At the rev-vdW-DF2 level, the band of the bend of OH bonded to Si (the 3rd highest in wavenumber of 3 such; one mode per cell) at the reacting site after the step O-H* + Mo(NtBu)2(NMe2)2 → O-Mo(NtBu)2(NMe2)* + HNMe2 on α-cristobalite SiO2(101) slab bearing 4.9 single silanols (≡Si-OH) per square nanometer of surface (1.6 nm² cell) (remark: such values missed their lab check in r2SCAN+rVV10; the product may have lower forms; less sure, as it couples to atoms that were held) shows a harmonic wavenumber of 885 cm-1.

According to rev-vdW-DF2, the band of the symmetric Si-H stretch of SiH2 bonded to two Ge (one mode per cell) at the reacting site after the step SiH2(g) → SiH2* (at neighbouring atoms of two dimers in one row (bare Ge and bare Ge)) on Si(001)-2×1 surface without adsorbates (2.4 nm² cell) (remark: the product may have lower forms) has a harmonic wavenumber of 2074 cm-1.